{"formula": "Ba2ZrTiO6", "sg": "Amm2", "xc": "PBE", "a-axis length [angstrom]": 8.167, "cell length b [angstrom]": 5.933, "unit-cell parameter c [angstrom]": 5.979, "crystallographic density D_x [g/cm^3]": 5.843, "average nearest-neighbor distance [angstrom]": 2.143, "smallest first-neighbour distance of titanium [angstrom]": 1.842}